| formula | space group | case | functional | remark | formation energy [eV atom⁻¹] |
|---|---|---|---|---|---|
| ScTaPd<sub>2</sub>Pb<sub>2</sub> | R3m, rhombohedral | - | PBEsol | doubtful: it includes the strain energy of another functional's geometry | -0.33 |
| Sr<sub>3</sub>ZrTi<sub>2</sub>O<sub>9</sub> | P-3m1, trigonal | - | MACE-MPA-0 (machine-learned potential) | - | -3.31 |
| Y<sub>2</sub>ZrO<sub>5</sub> | Cmcm, orthorhombic | - | MACE-MPA-0 (machine-learned potential) | - | -3.65 |
| AuSbAsBr | R3m, rhombohedral | - | PET-OMAD-S+D3(BJ) (machine-learned potential) | - | 0.07 |
| Ag<sub>2</sub>As<sub>2</sub>S<sub>3</sub>TeSe<sub>2</sub> | Cm, monoclinic | - | PET-OMAD-S (machine-learned potential) | - | 0.04 |
| Co3Sn3Si | Cm | - | r2SCAN+rVV10 | doubtful: it includes the strain energy of another functional's geometry | 0.00 |
| Cs<sub>2</sub>Au<sub>2</sub>I<sub>3</sub>Cl<sub>3</sub> | Fmm2, orthorhombic | - | PBE | - | -0.98 |
| H<sub>4</sub>CoO<sub>2</sub>BrCl | Cm, monoclinic | spins ferromagnetic | PBE | - | -0.85 |
| ZrTiSi<sub>2</sub>O<sub>8</sub> | P321, trigonal | P321 order with 100% unlike pairs | MACE-MPA-0 (machine-learned potential) | - | -3.05 |
| InAl<sub>2</sub>BN<sub>4</sub> | P3m1, trigonal | - | MACE-MPA-0 (machine-learned potential) | - | -0.61 |
| NaNiS<sub>2</sub> | C2/c, monoclinic | - | PBE | doubtful: it includes the strain energy of another functional's geometry | -0.50 |
| MoVS<sub>4</sub> | P-6m2, hexagonal | - | LDA | doubtful: it includes the strain energy of another functional's geometry | -1.19 |
| PtCoNi2Si8 | Cm | - | SevenNet-0 (machine-learned potential) | - | -0.42 |
| NbWSe<sub>4</sub> | - | 2D sheet | WC | doubtful: it includes the strain energy of another functional's geometry | -0.71 |
| TaNbMo<sub>2</sub>Co<sub>8</sub> | P3m1, trigonal | - | PBEsol | - | -0.13 |
| Zn<sub>2</sub>NBr | Pnma, orthorhombic | - | PBE | - | -0.41 |
| TaNbS<sub>8</sub> | P422, tetragonal | - | PBE | - | -0.54 |
| CuGaOSe | R3m, rhombohedral | - | PBEsol | - | -0.62 |
| NbMoN<sub>2</sub> | P3m1, trigonal | - | PET-OMat-S (machine-learned potential) | - | -0.46 |
| Ti2STe3 | P3m1 | - | optB88-vdW | - | -0.80 |
| ZrSi<sub>3</sub>C<sub>2</sub>Ge<sub>2</sub> | P3m1, trigonal | - | PBE | doubtful: it includes the strain energy of another functional's geometry | 0.16 |
| Ru<sub>11</sub>Rh | Pmm2, orthorhombic | - | SevenNet-0 (machine-learned potential) | - | 0.00 |
| HfZrSi2O8 | C2/m | - | r2SCAN | doubtful: it includes the strain energy of another functional's geometry | -3.14 |
| paraelectric lead bismuth niobate | - | - | LDA | doubtful: it includes the strain energy of another functional's geometry | -2.41 |
| In<sub>2</sub>PSb | R3m, rhombohedral | - | LDA | - | -0.09 |
| Sr<sub>2</sub>ZrTiO<sub>6</sub> | P4mm, tetragonal | - | PBE | - | -3.18 |
| ScAg<sub>2</sub> | I4/mmm, tetragonal | - | PBE | doubtful: it includes the strain energy of another functional's geometry | -0.30 |
| Ga<sub>2</sub>AlNAs<sub>2</sub> | P3m1, trigonal | - | PBE+D3 | doubtful: it includes the strain energy of another functional's geometry | -0.23 |
| Au2Ag3In5Ga2 | Cm | - | optB88-vdW | doubtful: it includes the strain energy of another functional's geometry | 0.03 |
| Sn2GeSi5 | P3m1 | - | PET-MAD-S 1.6 (machine-learned potential) | - | 0.16 |
| Co2ZrSnH6 | Amm2 | spins ferromagnetic | optB86b-vdW | doubtful: it includes the strain energy of another functional's geometry | -0.08 |
| ZrNb<sub>7</sub>N<sub>8</sub> | C2/m, monoclinic | - | PBE | - | -1.12 |